* rhombohedral InAl4N2P3 in R3m: DFT (LDA) (remark: doubtful: it includes the strain energy of another functional's geometry) energy of formation -0.59 eV/atom
* tetragonal CoSn4 in I41/acd: DFT-PBEsol energy of formation -0.12 eV/atom